Simulation summary

the reaction NHNH* → NHN* + H* on Mo(110) | rev-vdW-DF2 (remark: not checked against measurements) | surface reaction energy ΔE, each adsorbate in its own cell: -0.49 eV
clean Ru(0001), reaction Ru(EtCp)2 → C14H17Ru* + H* (by C-H scission; Ru(EtCp)2 = bis(ethylcyclopentadienyl)ruthenium) at a full inhibitor layer of trichloro(propyl)silane (bound by Si(nPr)Cl3 → SiC3H7Cl* + 2 Cl*; 1.3 per nm²), 1.57 nm² cell | optB88-vdW//r2SCAN+rVV10 (remark: not checked against measurements; the inhibitors move aside, over an unknown barrier) | reaction energy from the separated reactants to the adsorbed products: -2.21 eV
CH2NH* dissociation to CHNH* + H* on the NiAl(110) surface exposing both Al and Ni | rev-vdW-DF2 (remark: not checked against measurements) | surface reaction energy ΔE, each adsorbate in its own cell: -0.06 eV
reaction Ti(N(CH3)2)2(NH)Cl* → Ti(N(CH3)2)2(NH)* + Cl* on N/Ti-terminated TiN(100) | r2SCAN+rVV10//rev-vdW-DF2 (remark: this method puts whole depositions too far uphill) | surface reaction energy ΔE, each adsorbate in its own cell: 1.00 eV
surface step SiI2OC(CH3)(CHC(CH3)(O))* → SiIOC(CH3)(CHC(CH3)(O))* + I* on the Co/Si-terminated CoSi(100) surface | r2SCAN+rVV10//rev-vdW-DF2 (remark: not checked against measurements; an adsorbate has partly split; close to its periodic image, so may depend on the cell's size; the slab's lower magnetic state isn't used) | surface reaction energy ΔE, each adsorbate in its own cell: -0.52 eV
the reaction MoCl* + H* → Mo* + HCl* on Si-terminated tetragonal MoSi2(112) | r2SCAN+rVV10//rev-vdW-DF2 (remark: this method puts whole depositions too far uphill) | surface reaction energy ΔE, each adsorbate in its own cell: 2.57 eV
the reaction CH2C(CH2)N* → CH2CN* + CH2* on Ni/Si-terminated NiSi(111) | RPBE//rev-vdW-DF2 (remark: not checked against measurements; the surface itself rearranges) | surface reaction energy ΔE, each adsorbate in its own cell: 0.40 eV
clean W(110), reaction HexSH → C6H13S* + H* (by C-H scission; HexSH = hexanethiol), 1.13 nm² cell | r2SCAN+rVV10 (remark: not checked against measurements) | adsorbed-product state energy with respect to the isolated reactants (with annealing of the surface): -2.98 eV
OSG network (SiCOH) of composition Si27C18O45H54 with 1.5 silicon atoms per CH3 group, reaction Si-O + HBr → Si-Br + H-O of one molecule with one Si-O bond, at one 1.62 Å bond picked as typical, with the attacked Si bonded to 3 O and 1 C, and the leaving O to 2 Si at an angle of 150° to the bond | r2SCAN+rVV10 (remark: this method missed its lab check on reaction energies; the glass is a bond-switching model) | energy of reaction from the separated gas molecule and glass, negative when energetically favored: 0.60 eV
a-SiO2 with OH:Si = 1:6 (Si36O75H6 cell), reaction Si-OH + NH3 → Si-NH2 + H2O of one molecule with one Si-OH bond, mean over 3 typical bonds | r2SCAN+rVV10 (remark: this method missed its lab check on reaction energies; the glass is a bond-switching model) | E_products − E_reactants (free molecule and empty glass as reactants, byproduct removed to the gas phase): 0.48 eV
TiSi2(131) surface step SiFI2(ad) → SiFI(ad) + I(ad) (Strukturbericht C54, Si/Ti-terminated, cell edges a < b < c) | rev-vdW-DF2 (remark: not checked against measurements) | surface reaction energy ΔE, each adsorbate in its own cell: -0.72 eV
2×1-reconstructed Si(100) with both atoms of each dimer terminated by one H apiece, reaction [C4H9O3P]H* + HfCl4 → [C4H9O3P]HfCl3* + HCl at a full inhibitor layer of butylphosphonic acid (bound by BuPO3H2 + H* → PC4H10O3* + H2; 5.1 per nm²), 1.18 nm² cell | HSE06-D3(BJ)//r2SCAN+rVV10 (remark: not checked against measurements; a chelated product may be lower) | ΔE, separated reactants → separated products: 1.99 eV
the reaction CH2CHC(O)CHCCC* → CH2CC(O)CHCCC* + H* on Ir(211) | rev-vdW-DF2 (remark: not checked against measurements) | surface reaction energy ΔE, each adsorbate in its own cell: 0.08 eV
clean Pt(111), etch step HBr(g) → Br (on 3 Pt) + H (on 1 Pt) (HBr breaking its H-Br bond), 1.07 nm² cell | RPBE//r2SCAN+rVV10 (remark: not checked against measurements; its electronic state is in doubt) | reaction energy with the separated reactants as the zero of energy: -0.68 eV
surface reaction SiH2Cl2* → SiH2Cl* + Cl* on the Si-terminated PtSi(011) surface (axes b < a < c) | rev-vdW-DF2 (remark: not checked against measurements) | surface reaction energy ΔE, each adsorbate in its own cell: -1.33 eV
Cu2O(100) with 5.6 bridging OH per nm² (a model of copper's native oxide), reaction Mo(C6H6)2 → C12H11Mo* + H* (by C-H scission), 1.43 nm² cell | HSE06-D3(BJ)//r2SCAN+rVV10 (remark: not checked against measurements; a structure isn't fully relaxed) | adsorbed-product state energy with respect to the isolated reactants (with annealing of the surface): -1.07 eV